Calculated properties

- regular Al-O bond near the interface of Al2O3 on Ge(001), 0.9 Å into the amorphous Al2O3 from interface 1, the upper (001) face of Ge against Al2O3, total charge 0, reaction: Al-O + H2O → Al-OH + H-O: HSE06 hybrid DFT (remark: one path at one site in one model; an end point may not be fully relaxed; the end is hardly a minimum; the path dips below its start; not checked against measurements) reaction energy 0.46 eV